DD-RSH-CAM run on cubic CdS [F-43m], interstitial Ar atom (Ar_i) finished: shortest Ar–Cd separation, defect charge 0 = 2.72 Å